Simulation summary

formula	symmetry	system	theory	remark	result
Al4TeS3	Pm-3m	-	r²SCAN-L	-	density of states within about 0.4 eV of the Fermi level 0.338 states/eV per atom
MnFe₂Al	Fm3̄m	vanadium substitutional on Mn, 1 in 8	DFT-r2SCAN	not the ground state; doubtful	substitution energy -0.73 eV
SrMg₄Y₃	P4/mmm	-	MS0	-	density of states within about 0.4 eV of the Fermi level 0.909 states/eV per atom
SrScAgTe3	P21/m	(010) surface, 8.5 Å film	HISS+SOC	doubtful: it includes the strain energy of another functional's geometry	surface energy 0.51 J/m²
TaCo₂B₄ (001)	Immm	12.4 Å film	DFT (LDA)	-	work function 5.35 eV
Pd2AsTe	P-6m2	(11-20) surface, 4.0 Å film	r²SCAN+SOC	-	work function 4.74 eV
Ir3PtGe4	Pm	Al substituting for Ge (next to 4 Ir and 2 Pt), 1 in 16	DFT-PBEsol	-	density of states within about 0.4 eV of the Fermi level 0.400 states/eV per atom
Ti2WAl	Fm-3m	(110) surface, 8.9 Å film	AM05	-	work function 4.05 eV
SrAg₂GaSn	Imm2	-	PET-OMAD-S (machine-learned potential)	without LO-TO splitting	top optical phonon 199 cm⁻¹
SbS2	-	Te substituting for S (next to 1 Sb) in a sheet, 1 in 20	DFT-PBEsol	doubtful	ionization potential 4.73 eV
RuCuAl3	I4mm	(110) surface, 4.4 Å film	PET-OMat-S (machine-learned potential)	-	surface energy 1.34 J/m²
Bi₂Sb₂Te₃ (112̄0)	R3̄m	4.4 Å film	PET-OMat-S+D3(BJ) (machine-learned potential)	-	surface energy 0.46 J/m²